DFT results

tetragonal RuNi₃Al₄ (P4/mmm); SevenNet-0 (machine-learned potential); softest optical mode frequency at q = 0 (negative if unstable) 95.59 cm^-1
rhombohedral ZnSnO₃ (R32); SevenNet-l3i5 (machine-learned potential); softest optical mode frequency at q = 0 (negative if unstable) 80.29 cm^-1
tetragonal LiTiPt₆ (P4/mmm); PET-OMat-S (machine-learned potential); softest optical mode frequency at q = 0 (negative if unstable) 82.56 cm^-1
Li9NTe3 (Pm-3m); MACE-MPA-0+D3(BJ) (machine-learned potential); softest optical mode frequency at q = 0 (negative if unstable) 95.26 cm^-1
trigonal NaCrTe₂ (P3̄m1); DFT (r2SCAN); softest optical mode frequency at q = 0 (negative if unstable) 106.5 cm^-1
tetragonal Y₂ZnIn (P4/mmm); PET-MAD-S 1.6 (machine-learned potential); softest optical mode frequency at q = 0 (negative if unstable) 96.68 cm^-1
tetragonal YUBi₂ (P4/mmm); PET-OMat-S (machine-learned potential); softest optical mode frequency at q = 0 (negative if unstable) 40.95 cm^-1
monoclinic Mo₃Ag₄Cu (P2/m); SevenNet-0 (machine-learned potential); softest optical mode frequency at q = 0 (negative if unstable) -29.12 cm^-1
tetragonal Ca₇Bi₃O₂ (I4/mmm); DFT (r2SCAN); softest optical mode frequency at q = 0 (negative if unstable) 46.14 cm^-1
rhombohedral ordered Cd₀.₅Zn₀.₅Te (R3m), -1% (0001) biaxial strain; bond-order (force field); softest optical mode frequency at q = 0 (negative if unstable) 61.74 cm^-1
alpha-NbO₂, +1.2% [001]/[110] shear strain; MACE-MPA-0 (machine-learned potential); softest optical mode frequency at q = 0 (negative if unstable) 67.85 cm^-1
Mn6WFe (Amm2); PET-OMat-S (machine-learned potential); softest optical mode frequency at q = 0 (negative if unstable) 97.65 cm^-1
tetragonal Ti₅RuFe₄ (P4/mmm); SevenNet-0 (machine-learned potential); softest optical mode frequency at q = 0 (negative if unstable) 37.55 cm^-1
trigonal AgInTe₂ (P3m1); PET-OMAD-S (machine-learned potential); softest optical mode frequency at q = 0 (negative if unstable) 25.12 cm^-1
rhombohedral NaIF₆ (R3̄m); PET-MAD-S 1.6 (machine-learned potential); softest optical mode frequency at q = 0 (negative if unstable) -130.1 cm^-1
orthorhombic Hf₂TaGe₆ (C222); MACE-MPA-0 (machine-learned potential); softest optical mode frequency at q = 0 (negative if unstable) 92.16 cm^-1